Computed values

HISS gives an O vacancy with Mg in place of Hf beside it near the interface of monoclinic HfO2(001) on amorphous SiO2 (0.7 Å inside the m-HfO2 layer, measured from interface 1) (remark: one site in one model; shallow levels aren't counted) a thermodynamically stable charge state at E_F = E_VBM of monoclinic HfO2 of 0.00 e and an equilibrium charge state q for E_F at the monoclinic HfO2 CBM of -1 e.